DFT results

According to r2SCAN+rVV10, a (010)-oriented freestanding β-Ga2O3 (C2/m) film 5 cation layers thick (indexed on a 12.2 × 3.0 × 5.8 Å cell, bare) (remark: not checked against measurements; it may have no barrier to the lower form; only metastable) has a mean cation q_Bader (cation layer 1 from the higher-E_vac face) of 1.88 e, a mean cation q_Bader (cation layer 2 from the higher-E_vac face) of 1.91 e, a mean cation q_Bader (cation layer 3 from the higher-E_vac face) of 1.94 e, a mean cation q_Bader (cation layer 4 from the higher-E_vac face) of 1.94 e and a mean cation q_Bader (cation layer 5 from the higher-E_vac face) of 1.85 e.
According to r2SCAN meta-GGA, the Σ3 (110) twist grain boundary in bcc Fe (remark: r2SCAN probably overstates its magnetism) has a maximum interstitial hole radius (hole center to nearest nucleus) of 1.68 angstrom.
At the r2SCAN on r2SCAN+rVV10 geometries level, the reaction Si-CH3 + H2S → Si-SH + CH4 of one molecule with one Si-CH3 bond in OSG network (SiCOH) of composition Si27C18O45H54 with 1.5 silicon atoms per CH3 group (at one 1.85 Å bond picked as typical, with the attacked Si bonded to 3 O and 1 C, and the leaving C to 3 H and 1 Si at angles of 108°, 112° and 113° to the bond) (remark: the same calculation in r2SCAN+rVV10 missed its lab check on reaction energies; the glass is a bond-switching model) shows a ΔE_rxn (vs. free molecule + empty glass, by-product removed to the gas phase, negative = favourable) of -0.63 eV.
At the PBE0-D3(BJ)//ωB97X-D3(BJ) level, the dissociation of SiCl3(OH) into SiCl2(OH) and Cl in the gas phase (remark: not checked against measurements) shows a bond dissociation energy D_0 of 4.68 eV.
According to PBEsol on r2SCAN geometries, an added Y atom in a-Ti37Al27C36 (relaxed from the largest voids, mean over sites) (remark: not checked against measurements; a learned potential made the glass) has a heat of solution relative to bulk Y of -0.39 eV.
According to r2SCAN+rVV10, polar orthorhombic (Pca21) HfO2 with Er on 6.25% of the cation sites and compensating vacancies on 1.56% of the O sites ((001) film at -2% biaxial strain, one quasi-random Hf30Er2O63 cell, single domain, axis 1 the long one and 3 along the polarization as counted from fluorite) (remark: not checked against measurements) has a piezoelectric modulus e33 of -0.82 C/m2, a piezoelectric modulus e31 of -0.69 C/m2, a piezoelectric modulus e32 of -1.46 C/m2, a piezoelectric modulus e15 of 0.01 C/m2 and a piezoelectric modulus e24 of 0.75 C/m2.
According to r2SCAN+rVV10 on rev-vdW-DF2 geometries, an ordered monolayer of the phosphonic acid C8H19O3P (R-PO(OH)2 → RPO3H* + H*, R = octyl, H* on a surface anion) on bare wurtzite ZnO(10-10) (2.98 molecules per nm², 1 per cell) (remark: this kind of calculation missed its lab check; such changes were mostly too negative) has a WF shift vs. uncoated substrate (flat-band vacuum-level step) of -0.52 eV.
At the RPBE ΔSCF on r2SCAN+rVV10 geometries level, a surface Ru atom (bonded to 9 Ru, and to Sn of the adsorbate; level with the adsorbate-free surface's top heavy atom) beside reacted Sn(NMe2)4 (split into C6H18N3Sn (on Ru) and C2H6N (on Ru)) on clean Ru(0001) (coverage 0.99 per nm²) (remark: its lab check passed, but had no case like this; other products may be lower) shows a Ru 3d5/2 binding energy (referenced to the Fermi level, calibrated to one measured line) of 279.63 eV and a Ru 3d5/2 BE shift from the substrate signal of -0.36 eV.
At the transition-state theory on rev-vdW-DF2//r2SCAN+rVV10 level, the etch step (*N)SiF3 + H2(g) → *NH + SiHF3(g) (H2 breaking the last Si-N back bond; once the site has reacted with 2 HF; the site also has a dative bond) on β-Si3N4(0001) with 6.0 NH2 and 6.0 NH per nm² (1.50 nm² cell) (remark: r2SCAN+rVV10 missed its lab check on barriers; the reference surface relaxed to a lower form) shows a log10 of the rate of passage through the TS in s⁻¹ per free site from the gas-phase reactant at 1 Torr and 25 °C of -28.1, a log10 of the rate of passage through the TS in s⁻¹ per free site from the gas-phase reactant at 1 Torr and 250 °C of -14.6 and a log10 of the rate of passage through the TS in s⁻¹ per free site from the gas-phase reactant at 1 Torr and 600 °C of -7.4.
According to LAK on r2SCAN geometries, a Ga atom (bonded to 4 O at 1.81 to 1.86 Å) (the highest in coupling of 3 such) in low-density a-InGaZnO4 model with ρ = 5.53 g·cm⁻³ (defect-free, quenched sample 1) (remark: such values missed their lab check; a learned potential made the glass) has a ⁷¹Ga quadrupolar coupling constant C_Q of 12.6 MHz.
At the HSE06 ΔSCF on r2SCAN+rVV10 geometries level, a surface O atom (bonded to H, and to C of the adsorbate; donating an H bond to O; 0.5 Å above the adsorbate-free surface's top heavy atom) beside reacted CO2 (turned into CHO3 (with OH from the slab, on Hf)) on a-HfO2 (6.7 OH/nm²) (coverage 0.84 per nm²) (remark: its lab check passed, but had no case like this; one small patch, and a learned potential made the glass; other products may be lower) shows an O 1s core-electron binding energy (CEBE) from the adsorbate-free substrate's vacuum level on a scale anchored to one measured line of 537.33 eV and an O 1s BE shift from the substrate signal of 2.98 eV.
At the r2SCAN+rVV10 on r2SCAN geometries level, a single Ge atom inserted into an amorphous SiCN:H network with 39 at.% H (Fermi level at mid-gap) (remark: not checked against measurements; the glass is a bond-switching model; no lower charge was tried) shows a preferred charge state of 0.00 e.
According to r2SCAN meta-GGA, substitutional Sr on the Ti site (Sr_Ti) in rutile titanium dioxide in No. 136 has a Q_Bader(Sr), q = 0 of 1.57 e and a Q_Bader(Sr), q = -2 of 1.58 e.
At the r2SCAN+rVV10 level, a substrate-free ZrO2 film with a thickness of 8 cation layers, cut parallel to the (101) plane of the polar Pca21 crystal (polar axis c, with 1 × (F⁻ added on the positive face and H⁺ added on the negative face) per 37 Å² cell) (remark: the same calculation in HSE06 missed its lab check; sensitive to the arrangement of H; the k-mesh can miss a band edge) shows an IP (bulk VBM, P⁺ surface) of 6.86 eV and an E_vac − E_VBM(bulk) at the negative polar surface of 6.20 eV.
According to HSE06 hybrid DFT, a Si atom (bonded to 4 O at 1.62 to 1.66 Å; 4.8 Å into the amorphous SiO2 from the interface) in a stack of nitrided SiO2 on Si0.75Ge0.25(110) strained to Si (remark: one small model of the interface) has a Si IAO charge (ground state) of 1.84 e.
According to harmonic transition-state theory on r2SCAN+rVV10//rev-vdW-DF2, CH4_ad → CH3_ad + H_ad on TiSi2(021) (C49 phase, Si termination, axes b > c > a) (remark: the same calculation in rev-vdW-DF2 missed its lab check on barriers; the barrier may be too low, as DFT didn't follow the whole path) has a log₁₀ of the forward rate constant kf (s⁻¹) at 200 °C of -4.7, a log₁₀ of the forward rate constant kf (s⁻¹) at 300 °C of -2.3, a log₁₀ of the forward rate constant kf (s⁻¹) at 400 °C of -0.5, a common logarithm of the rate constant of the back reaction in s⁻¹ per site, at 300 °C and unit coverages of -6.3 and a log10 of the fraction of gas-phase collisions with the surface that lead to reaction at 300 °C of -13.8.